Calculated properties

At the DFT-PBEsol level, the (11-20) surface of In3P2As in P3m1 (8.4 Å film) shows a VBM depth below vacuum of 5.12 eV.
At the DFT-PBE level, the (0001) surface of α-quartz GeO2 in P3121 (9.5 Å film) shows a VBM depth below vacuum of 8.21 eV.
At the DFT-PBE level, the (11-20) face of Cl$_{3}$K$_{2}$Na in P-3m1 (8.6 Å thick) shows a VBM depth below vacuum of 5.98 eV.
According to DFT-PBEsol, the (11-20) face of AlInPSb in P3m1 (6.4 Å thick) has a VBM depth below vacuum of 5.00 eV.
According to DFT-PBEsol, an isolated sheet of B$_{8}$C$_{4}$Se$_{3}$Te (remark: doubtful) has a VBM depth below vacuum of 3.70 eV.
According to DFT (LDA), the (1 0 0) face of AsGa$_{3}$PSb in Imm2 (10.1 Å thick) has a VBM depth below vacuum of 4.79 eV.
According to DFT-PBEsol, the (10-10) surface of wurtzite MgO in P63mc (14.3 Å film) has a VBM depth below vacuum of 5.46 eV. As measured, MgO (Fm-3m) has an ionisation energy of 9.1 eV (UPS).
At the hybrid DFT (HSE06) level, the (11-20) face of InN$_{3}$ScY in P3m1 (10.1 Å thick) shows a VBM depth below vacuum of 4.16 eV.